First-principles data

* LaNi2SbAs (Cmcm): PBEsol+DMFT calculated energy gap 0.00 eV
* Sb2Sc2Se3STe2 (Cm, No. 8): AK13 average electron effective mass 0.73 m0
* Ga3BP4 (P-4m2): revTPSS atomic volume 17.9 Å3/atom
* Nb2GaC MAX phase (P6_3/mmc, No. 194), biaxially strained by +2.4% in the (11-20) plane: OFR2 average DOS within approximately ±0.2 eV of the Fermi level 0.459 states/eV per atom, strain energy 16.44 meV atom⁻¹, half-trace of the in-plane stress tensor (compression negative) 7.976 GPa
* VWN2 (P-62m): PBEsol+DMFT largest long-lived d-shell local moment in the paramagnetic state 0.201 μ_B, largest unscreened (instantaneous) d-shell local moment 1.708 μ_B, quasiparticle mass enhancement 1.196
* In4GaAs2Sb3 (R3m, No. 160): GGA-PBEsol formation energy from the elements -0.11 eV/atom
* NbPt (P4/nmm, No. 129): r2SCAN meta-GGA atomic volume 16.5 Å3/atom
* NiSi2 (Fm-3m, No. 225), biaxially strained by +2.25% in the (110) plane: HSE06 hybrid DFT average DOS within approximately ±0.2 eV of the Fermi level 0.247 states/eV per atom, ⟨v_F⟩ 7.493 10⁵ m/s, strain energy 10.99 meV atom⁻¹, half-trace of the in-plane stress tensor (compression negative) 6.018 GPa
* SnGe4Si (Imm2, No. 44): MACE-MPA-0 (machine-learned potential) formation energy from the elements 0.05 eV/atom
* BaNiSn3 (I4mm, No. 107), biaxially strained by -2% in the (001) plane: vdW-DF-cx average DOS within approximately ±0.2 eV of the Fermi level 0.335 states/eV per atom, strain energy 8.067 meV atom⁻¹, half-trace of the in-plane stress tensor (compression negative) -2.658 GPa
* SnGe7 (I-42m, No. 121): r2SCAN meta-GGA a-axis lattice constant 5.793 Å, c-axis length 11.57 Å, ρ 5.366 g/cm³, average nearest-neighbor distance ⟨d_NN⟩ 2.482 Å
* MoCu (P2_1/m, No. 11): MS-PBEl calculated energy gap 0.00 eV
* FrYSe2 (R-3m, No. 166), uniaxial strain ∥ [11-20]: +1.6%, transverse dimensions constant: HSE06 hybrid DFT calculated smallest direct gap 3.000 eV, strain energy 1.756 meV atom⁻¹, longitudinal stress in uniaxial tension (+) or compression (−) 1.038 GPa
* TiGeO4 (Cmmm, No. 65), at 5 GPa: r2SCAN meta-GGA lowest zone-center optical phonon frequency (negative if imaginary) 140.0 cm-1
* Zr4AsP (Imma, No. 74): GGA-PBEsol v_L (polycrystal) 5.624 km s⁻¹, polycrystalline transverse sound velocity 2.946 km s⁻¹, Debye temperature (elastic) 370.2 K
* Li2Ba2SbAs (P-6m2, No. 187): r2SCAN meta-GGA atomic volume 29.7 Å3/atom